{"formula": "Ru at the Σ13 (510)[001] symmetric tilt grain boundary in bcc Mo", "case": "substituting on the most open Mo site, one solute atom per 0.76 nm²", "xc": "r2SCAN", "remark": "this method missed its lab check", "E_seg vs. substitutional solute in bulk Mo (E_seg < 0: segregation favored) [eV]": -0.24}